* Ca3Au4Sn (R-3m), Au-site Pt (14-fold site), sublattice concentration 1/16: PBEsol near-Fermi-level density of states (DOS, window half-width ≈ 0.4 eV) 0.400 states/eV per atom
* Ca2PtPd3Ga4 (P-4m2), neutral Ca-on-Pd antisite (5-fold site), 30-atom cell: HSE06 near-Fermi-level density of states (DOS, window half-width ≈ 0.4 eV) 0.349 states/eV per atom
* Ba2Pt5Ga4 (Fmmm), Ga-site Cd, sublattice concentration 1/12: PBEsol near-Fermi-level density of states (DOS, window half-width ≈ 0.4 eV) 0.368 states/eV per atom
* In2AlN2As (Imm2), neutral N-on-As antisite defect, supercell of 30 atoms: r²SCAN+SOC near-Fermi-level density of states (DOS, window half-width ≈ 0.4 eV) 0.055 states/eV per atom
* Co2AlSi2 (P-3m1), Al-site Pt, sublattice concentration 1/6: BLYP near-Fermi-level density of states (DOS, window half-width ≈ 0.4 eV) 0.447 states/eV per atom
* Ti2AlC MAX phase (P63/mmc), Zn substituting for Ti, 1 in 16: r2SCAN near-Fermi-level density of states (DOS, window half-width ≈ 0.4 eV) 0.433 states/eV per atom
* fluorite uranium dioxide: PBEsol+U (remark: doubtful) near-Fermi-level density of states (DOS, window half-width ≈ 0.4 eV) 0.755 states/eV per atom, near-E_F spin polarization 100 %
* trichromium silicide (Pm-3n): SCAN near-Fermi-level density of states (DOS, window half-width ≈ 0.4 eV) 0.647 states/eV per atom